compound  symmetry  case  method  result  experimental value
(211) TbFeAl surface  Amm2  -  DFT (r2SCAN)  surface energy per unit area 1.4 J/m2  -
(103) PrPt2In6Sn surface  I4/mmm  -  RPBE  surface energy per unit area 0.6 J/m2  -
monoclinic As2Se3  P21/c  -  HISS  calculated HISS band gap 2.30 eV; calculated HISS minimum direct gap minus fundamental gap 0.24 eV  optical gap = 2.0 eV (monoclinic, single crystal, 10 K, direct-transition fit to absorption edge)
CdGaAsS  R3m  -  hybrid DFT (HSE06)  calculated band gap 1.5 eV  -
Ba4InSbO8  Cmmm  -  DFT-PBEsol  magnetic moment per atom 0.0 μB/atom  -
Sc4Se2S3  C2/m  -  DFT (r2SCAN)  crystal density 3.92 g cm⁻³; energy relative to the most stable decomposition products 22 meV/atom; cohesive energy E_c 5.43 eV atom⁻¹; total density of states (TDOS) at E_F 0.42 per eV per atom  -
Ti2CN  P4/mmm  dilute Mn impurity  DFT (r2SCAN)  manganese heat of solution 1.02 eV; enthalpy of solution of Mn at saturation 1.13 eV; lattice volume change per dissolved manganese atom -0.7 Å³  -
Zn2TeS  I-42d  -  r²SCAN+rVV10  Wulff-averaged surface energy 0.52 J/m2; relative area of the most exposed facet family in the Wulff construction 66 %; equilibrium morphology flatness 1.01; particle elongation (Gibbs–Wulff construction) 1; particle sphericity from the Wulff construction 0.91; E_f of a 5 nm nanoparticle -0.617 eV atom⁻¹  -
TmPt2Cu  P4/mmm  (211) surface  DFT (r2SCAN)  work function φ 4.0 eV  -
Zr15O29(TeO3)  P1  -  DFT (r2SCAN)  magnetic moment per atom 0.0 μB/atom  -
CdAlBiTe  R3m  -  hybrid DFT (HSE06)  calculated band gap 0.7 eV  -
Fe2(C2H10N2)(SO4)2F2·2H2O  P-1  -  r²SCAN+rVV10  enthalpy of formation -1.1 eV atom⁻¹  -